Computed values

compound & system & functional & remark & result \\
\hline
amorphous In-Ga-Zn oxide (In:Ga:Zn = 1:2:1) & In atom (neighbours O at 2.05, 2.13, 2.16, 2.26 and 2.37 Å; nearest metal Ga at 2.79 Å; 2.13 Å from the defect) at an O vacancy (charge +1; the missing O was bonded to 1 In, 1 Ga and 1 Zn; nearest metals Ga at 1.9 Å, In at 2.1 Å, Zn at 2.1 Å, Zn at 3.4 Å and Ga at 3.5 Å) & r2SCAN & not checked against measurements; a learned potential made the glass; this method's Ga and In couplings were 30 to 70% too small in two measured radicals; the isotropic part lacks core polarization; this form is never the stable one in HSE06 & ¹¹⁵In Fermi contact hyperfine coupling 1224 MHz; A_min(¹¹⁵In) (hyperfine principal value of smallest magnitude) 1179 MHz; ¹¹⁵In hyperfine coupling tensor principal component (intermediate in magnitude) 1180 MHz; principal ¹¹⁵In hyperfine coupling constant of greatest magnitude 1314 MHz \\
amorphous SiO₂ with 4.1 OH/nm² & WCl5 adsorbed on a full inhibitor layer of acetic acid (bound by AcOH + OH* → C2H3O2* + H2O; 3.4 per nm²), 1.45 nm² surface unit cell & HSE06-D3(BJ)//r2SCAN+rVV10 & not checked against measurements; one patch of a glass that a learned potential made; the slab has a lower form & non-dissociative adsorption energy (negative if bound) -1.27 eV \\